Simulation summary

Crystal & Case & Theory & Remark & Atomic layer deposition window, upper temperature (scanned 50–400 °C) [°C] \\
\hline
thermal ALD of Ru on Ru(0001) from Ru(CH2CHCH2)2(cod), then N2O & doses: 10 Pa for 2 s then 100 Pa for 10 s, with 5 s purges, cod: 1,5-cyclooctadiene & a mean-field microkinetic model on r2SCAN+rVV10//rev-vdW-DF2 (worse than guessing on published processes) & this model missed its lab check; the model has no sink for the precursor's carbon, so any that stays limits growth; no sign that the precursor is stable & 400 \\
Rh(acac)(CO)₂/H₂O thermal ALD process for Rh on Rh(211) & doses: 10 Pa for 2 s then 100 Pa for 10 s, with 5 s purges, acac: acetylacetonate & a mean-field microkinetic model on rev-vdW-DF2 (worse than guessing on published processes) & this model missed its lab check; every site acts as a step edge in the model; the precursor already loosens a ligand as it lands; the model has no sink for the precursor's carbon, so any that stays limits growth; no sign that the precursor is stable; saturation is unsure, as dense layers rebuild the surface; rests on which adsorbates are assumed to crowd each other; the precursor may go on decomposing, so the real window may end far lower; the film may be impure & 400 \\